Computed values

- methylated amorphous SiO2 as a model for SiOCH, with 2.8 Si–CH3 nm⁻² and 1.4 OH nm⁻², tricarbonyl(2,3-dimethylbutadiene)ruthenium adsorbed, supercell area 1.45 nm², p_gas = 10 Pa: transition-state theory on optB88-vdW//r2SCAN+rVV10 (remark: not checked against measurements; one patch of a glass that a learned potential made; the slab may have a lower form) lg θeq for molecular adsorption at 250 °C, with no reactions considered -7.0